MoPdAg2 (space group P21/m) was studied in r2SCAN, where its E_f equals 0.0 eV atom⁻¹.